transition-state theory on rev-vdW-DF2//r2SCAN+rVV10 gives the reaction O-Si(SiCl3)Cl2* + H2O → O-SiCl2(OH)* + SiHCl3 (co-reactant's ligand exchange; following O-H* + Si2Cl6 → O-Si(SiCl3)Cl2* + HCl; the grafted Si is bonded to one O of the surface; SiCl3 = trichlorosilyl) on (101) surface of α-cristobalite SiO2 with 4.9 Q³ silanols per nm² (lateral cell size 1.63 nm²) (remark: r2SCAN+rVV10 missed its lab check on barriers; a higher saddle may lie on the way; other bonds change too) a common logarithm of the rate coefficient in s⁻¹ for reaction from the adsorbed state at T = 300 °C of -1.7 and a common logarithm of the rate coefficient in s⁻¹ for reaction from the adsorbed state at T = 400 °C of 0.4. transition-state theory on RPBE//r2SCAN+rVV10 gives the etch step (*NH)2(*O)SiF + HF(g) → (*NH)2SiF2 + *OH (HF breaking the Si-O back bond) on amorphous Si2N2O with surface concentrations [NH2] = 1.7 nm⁻², [OH] = 3.4 nm⁻² and [NH] = 3.4 nm⁻² (Si site with initial bond lengths Si–F 1.59 Å, Si–O 1.64 Å, Si–N 1.69 and 1.71 Å, 1.64 Å bond cleaved, 1.18 nm² cell) (remark: r2SCAN+rVV10 missed its lab check on barriers; a higher saddle may lie on the way; its edge-sharing tetrahedra may be unusually reactive; one patch of a glass that a learned potential made; one site of one small amorphous model; the surface is metastable, as it has a lower form) a common logarithm of the rate coefficient in s⁻¹ for crossing the barrier from the adsorbed state at 25 °C of -19.9, a common logarithm of the rate coefficient in s⁻¹ for crossing the barrier from the adsorbed state at 250 °C of -5.8 and a common logarithm of the rate coefficient in s⁻¹ for crossing the barrier from the adsorbed state at 600 °C of 1.8. transition-state theory on HSE06-D3(BJ)//r2SCAN+rVV10 gives the etch step (*N)2(*NH)SiH + HF(g) + HF(g) → (*N)(*NH)SiHF + *NH + HF(g) (HF breaking the Si-N back bond (to *N), with a second HF as the proton's relay) on β-Si3N4(0001) with 6.0 Si-H and 6.0 NH per nm² (1.50 nm² cell) (remark: r2SCAN+rVV10 missed its lab check on barriers; the products lie above the transition state) a common logarithm of the rate coefficient in s⁻¹ for crossing the barrier from the adsorbed state at 25 °C of -4.0, a common logarithm of the rate coefficient in s⁻¹ for crossing the barrier from the adsorbed state at 250 °C of 2.9 and a common logarithm of the rate coefficient in s⁻¹ for crossing the barrier from the adsorbed state at 600 °C of 6.6. transition-state theory on RPBE//r2SCAN+rVV10 predicts that the ligand transfer F* + Hacac → acac* + HF, which hands acac to the added Ga atom (originally bonded to 6 F) on GaF3(01-12) with one added GaF3 unit (2.01 nm² cell) (remark: r2SCAN+rVV10 missed its lab check on barriers; a bond has opened before the start, over an unknown barrier; a higher saddle may lie on the way; the barrier may be largely the molecule's release from another site) has a log10 of the unimolecular rate constant in s⁻¹ at 150 °C, adsorbed state to transition state of 3.9, a log10 of the unimolecular rate constant in s⁻¹ at 250 °C, adsorbed state to transition state of 5.6 and a log10 of the unimolecular rate constant in s⁻¹ at 350 °C, adsorbed state to transition state of 6.8. transition-state theory on r2SCAN+rVV10 gives the etch step (*Si)2(*SiCl)SiCl + H2O(g) → (*Si)2SiCl(OH) + *SiHCl (H2O breaking the Si-Si dimer bond) on (100) silicon with a 2×1 dimer reconstruction and every dimer atom singly Cl-terminated (1.18 nm² slab model) (remark: this method missed its lab check on barriers) a common logarithm of the rate coefficient in s⁻¹ for crossing the barrier from the adsorbed state at 25 °C of -12.1, a common logarithm of the rate coefficient in s⁻¹ for crossing the barrier from the adsorbed state at 250 °C of -1.7 and a common logarithm of the rate coefficient in s⁻¹ for crossing the barrier from the adsorbed state at 600 °C of 3.9. transition-state theory on rev-vdW-DF2//r2SCAN+rVV10 predicts that the reaction CH2CH(CH3)2* → H* + CH2C(CH3)2(g) (β-hydride elimination; the group's β H atom goes to a surface Ge atom that is two bonds from its site) at the two atoms of one dimer (Ge-CH2CH(CH3)2 and Ge-H) on otherwise clean Ge(001)-(2×1) surface (lateral cell area of 2.56 nm²) (remark: not checked against measurements; the products lie above the transition state) has a decadic logarithm of the kinetic constant for passing over the barrier, k in s⁻¹, at 300 °C of 2.6, a decadic logarithm of the kinetic constant for passing over the barrier, k in s⁻¹, at 400 °C of 4.2 and a decadic logarithm of the kinetic constant for passing over the barrier, k in s⁻¹, at 500 °C of 5.4. transition-state theory on HSE06-D3(BJ)//r2SCAN+rVV10 gives the ligand transfer F* + AlCl(CH3)2 → Cl* + AlF(CH3)2, which hands Cl to a top Al atom (originally bonded to 5 F) on α-AlF3 (11-20) (A = 1.39 nm² per surface cell) (remark: r2SCAN+rVV10 missed its lab check on barriers; a higher saddle may lie on the way; a lower path may exist; the products lie above the transition state) a log10 of the unimolecular rate constant in s⁻¹ at 150 °C, adsorbed state to transition state of 10.2, a log10 of the unimolecular rate constant in s⁻¹ at 250 °C, adsorbed state to transition state of 10.6 and a log10 of the unimolecular rate constant in s⁻¹ at 350 °C, adsorbed state to transition state of 10.8. transition-state theory on RPBE//r2SCAN+rVV10 gives the reaction (O)2AlMe* + H2O → (O)2Al(OH)* + CH4 (co-reactant's ligand exchange; following O-H* + AlMe3 → O-AlMe2* + CH4 and then O-H* + O-AlMe2* → (O)2AlMe* + CH4; the grafted Al is bonded to two O and one OH of the surface) on hydroxylated α-Al2O3(0001) with 15.3 bridging OH/nm² (lateral cell area of 1.37 nm²) (remark: r2SCAN+rVV10 missed its lab check on barriers) a log10 of the rate coefficient in s⁻¹ for crossing the barrier out of the adsorbed state at 300 °C of 2.3. transition-state theory on RPBE//r2SCAN+rVV10 predicts that the reaction TaCl5 → TaCl4* + Cl* (dissociative adsorption) on pristine Co(0001) surface (lateral cell area of 0.84 nm²) (remark: r2SCAN+rVV10 missed its lab check on barriers) has a log10 of the rate coefficient in s⁻¹ for crossing the barrier out of the adsorbed state at 100 °C of 11.3, a log10 of the rate coefficient in s⁻¹ for crossing the barrier out of the adsorbed state at 200 °C of 11.6, a log10 of the rate coefficient in s⁻¹ for crossing the barrier out of the adsorbed state at 300 °C of 11.7 and a log10 of the rate coefficient in s⁻¹ for crossing the barrier out of the adsorbed state at 400 °C of 11.8. transition-state theory on r2SCAN+rVV10 gives the reaction GaEt3 → GaEt2* + Et* (dissociative adsorption) on bare monoclinic HfO2(-111) (1.31 nm² cell) (remark: this method missed its lab check on barriers; a lower path may exist) a log10 of the rate coefficient in s⁻¹ for crossing the barrier out of the adsorbed state at 100 °C of 6.3, a log10 of the rate coefficient in s⁻¹ for crossing the barrier out of the adsorbed state at 200 °C of 7.8, a log10 of the rate coefficient in s⁻¹ for crossing the barrier out of the adsorbed state at 300 °C of 8.7 and a log10 of the rate coefficient in s⁻¹ for crossing the barrier out of the adsorbed state at 400 °C of 9.4. transition-state theory on RPBE//r2SCAN+rVV10 gives the reaction F* + H* → HF(g) (recombinative desorption) at the two atoms of one dimer (Si-F and Ge-H) on otherwise Cl-terminated Si(001)-(2×1) (lateral cell size 2.36 nm²) (remark: r2SCAN+rVV10 missed its lab check on barriers) a barrier-crossing rate constant at 400 °C expressed as log10(k/s⁻¹) of -3.5, a barrier-crossing rate constant at 600 °C expressed as log10(k/s⁻¹) of 0.3, a barrier-crossing rate constant at 800 °C expressed as log10(k/s⁻¹) of 2.7 and a barrier-crossing rate constant at 1000 °C expressed as log10(k/s⁻¹) of 4.4. transition-state theory on HSE06-D3(BJ)//r2SCAN+rVV10 gives the reaction O-H* + InCl3 → O-InCl2* + HCl (first ligand exchange) on hydroxylated w-ZnO(0001) with 5.6 bridging OH nm⁻² (lateral cell size 1.08 nm²) (remark: r2SCAN+rVV10 missed its lab check on barriers; the polar slab has an unscreened field; the products lie above the transition state; the saddle may be that of another motion) a log10 of k in s⁻¹ for the step from an intermediate over the barrier at 100 °C of -16.8, a log10 of k in s⁻¹ for the step from an intermediate over the barrier at 200 °C of -10.0, a log10 of k in s⁻¹ for the step from an intermediate over the barrier at 300 °C of -5.6 and a log10 of k in s⁻¹ for the step from an intermediate over the barrier at 400 °C of -2.5. transition-state theory on HSE06-D3(BJ)//r2SCAN+rVV10 gives the reaction O-H* + SnH4 → O-SnH3* + H2 (first ligand exchange) on hydroxylated rutile-phase SnO2(110) bearing 4.7 terminal and 4.7 bridging OH groups per nm² (lateral cell area of 1.29 nm²) (remark: r2SCAN+rVV10 missed its lab check on barriers; sensitive to the slab's thickness) a log10 of the rate coefficient in s⁻¹ for crossing the barrier out of the adsorbed state at 300 °C of 2.8 and a log10 of the rate coefficient in s⁻¹ for crossing the barrier out of the adsorbed state at 400 °C of 4.1. transition-state theory on RPBE//r2SCAN+rVV10 gives the reaction O-Sn(tBu)(NMe2)2* + H2O → O-Sn(tBu)(NMe2)(OH)* + HNMe2 (co-reactant's ligand exchange; following O-H* + Sn(tBu)(NMe2)3 → O-Sn(tBu)(NMe2)2* + HNMe2; the grafted Sn is bonded to one O of the surface) on hydroxylated bixbyite In2O3(111) surface with a bridging OH density of 3.4 nm⁻² (lateral cell area of 1.78 nm²) (remark: r2SCAN+rVV10 missed its lab check on barriers; a higher saddle may lie on the way) a log10 of the rate coefficient in s⁻¹ for crossing the barrier out of the adsorbed state at 300 °C of 5.6 and a log10 of the rate coefficient in s⁻¹ for crossing the barrier out of the adsorbed state at 400 °C of 6.6.